Computed values

Compound, Symmetry, Functional, dNN(Ga–S) [angstrom], dNN(Al–S) [angstrom]
AlGaS3, Cmc2_1, r2SCAN+rVV10, 2.22, 2.37